Calculated properties

crystal  space group  method  result
CoRuS4  P21/c  DFT (r2SCAN)  resistivity–mean free path product along the worst axis 276 ×10⁻¹⁶ Ω m²; transport spin polarization 100 %
C15H19NO3  P21  r²SCAN+rVV10 shifted to the HSE06 gap  direct absorption edge (α = 1 μm⁻¹) 5.37 eV; calculated onset energy in excess of the band gap Eg 0.01 eV; direct absorption edge (α = 10 μm⁻¹) 5.95 eV; direct absorption coefficient at 589 nm 0.00 per μm; theoretical maximum power conversion efficiency of a 0.5 μm thick solar cell from direct absorption 0.0 %
YAuGeTe3  P21/m, #11  r²SCAN+rVV10  calculated lowest direct bandgap 0.65 eV; calculated band gap in the presence of spin-orbit coupling 0.43 eV
BaGeO3  P-1  DFT (r2SCAN)  energy separation ΔE to the next valence band 0.00 eV